Simulation summary

r2SCAN predicts that rhombohedral FeRu3Si4 in No. 166 has an E_form of -0.52 eV/atom.
HSE06 predicts that monoclinic PbSiF6 in No. 13 has a computed bandgap energy of 7.63 eV.